Calculated properties

- single chlorine adatom on bare TiN(111) ending in Ti: rev-vdW-DF2 (remark: the program warned about an electronic state) distance to the nearest Ti atom (at its lowest site) 2.50 Å, height above the clean surface's outermost atom (at its lowest site) 1.80 Å, Bader charge (at its lowest site) -0.78 e, magnitude of its Hirshfeld spin moment (at its lowest site) 0.07 μB